First-principles data

Interstitial N (N_i) in alpha-arsenic triselenide (growth conditions chosen to minimise the dopant's formation energy, N chemical potential -1.03 eV referenced to the element) was studied in r2SCAN+rVV10 with HSE06 band edges (remark: a lower state may be missing; not checked against measurements), where its charge-state -1 formation energy (E_F at the VB maximum) equals 3.87 eV, its charge-state -2 formation energy (E_F at the VB maximum) equals 6.55 eV, its charge-state -3 formation energy (E_F at the VB maximum) equals 8.02 eV and its E_form (E_F at midgap) equals 2.87 eV. OH-covered m-HfO2(-111) with 2.3 nm⁻² on-top and 2.3 nm⁻² bridge-bonded OH, after one-for-one F-for-OH exchange of 0.8 OH nm⁻² (in-plane supercell area: 1.31 nm2) was studied in r2SCAN+rVV10, where its back bonds broken per computational cell equals 0.0. the F-loss channel forming TaF4(C2H4)⁻ in DEA to gaseous TaF5(C2H4) was studied in ωB97M-V//ωB97X-D3(BJ) (remark: not checked against measurements), where its reaction threshold energy from thermochemistry at 0 K equals 3.03 eV. The removal of one surface atom as MgCl2(g) on hydroxylated MgO(111), with 13.1 bridging OH per nm², after replacing 9.8 OH per nm² by Cl (0.92 nm² cell) was studied in RPBE//r2SCAN+rVV10 (remark: not checked against measurements; a rebuilt layer, which a real surface needn't reach; an upper bound; this coverage is unstable against its neighbours, or a lower structure was missed), where its E_removal (easiest site found, any ligands from the surface) equals 1.25 eV.